DFT results

Within revTPSS, zinc-blende Si₀.₅Ge₀.₅ (110) (hydrogen-terminated film, 5.9 Å thick) is found to have a calculated lowest direct band-gap energy E_dir of 1.546 eV. Within DFT-HSE06, hexagonal-diamond Ge (0001) (P6₃/mmc) (hydrogen-terminated film, 6.7 Å thick) is found to have a calculated lowest direct band-gap energy E_dir of 1.078 eV.